## cotunnite-type CaH2 in Pnma, (010) surface, 3.5 Å film
MACE-MPA-0 (machine-learned potential) results
surface energy σ: 0.62 J m-2